{"formula": "H-covered Si(111)", "case": "reaction GaCl3(g) + H* → GaCl2* + HCl(g) (exchange with a surface group; the two bonds swap partners) at a surface Si atom, 1.15 nm² cell", "xc": "rev-vdW-DF2//r2SCAN+rVV10", "remark": "not checked against measurements", "pre-reaction adsorption energy, negative when bound [eV]": -0.54, "reaction energy with both reactants and products at infinite separation [eV]": 0.13, "reaction energy from separated reactants to adsorbed products, before desorption [eV]": -0.14, "product desorption energy [eV]": 0.28}
{"formula": "amorphous SiO2 with a surface OH density of 4.1 nm⁻²", "case": "etch step (*O)3SiF + FNO(g) → (*O)2SiF2 + *ONO (FNO breaking the Si-O back bond), site: Si, initial bonds: F 1.58 Å, O 1.60 Å, O 1.61 Å, O 1.63 Å, bond broken: 1.60 Å, cell area: 1.45 nm²", "xc": "rev-vdW-DF2//r2SCAN+rVV10", "remark": "not checked against measurements; one patch of a glass that a learned potential made; one site of one small amorphous model; the reference surface relaxed to a lower form; the surface is metastable, as it has a lower form", "initial-state adsorption energy Ead (negative for binding) [eV]": -0.44, "relative energy of the product (separated reactants = 0) [eV]": 0.02, "relative energy of the product at the best site found (separated reactants as zero) [eV]": -1.31}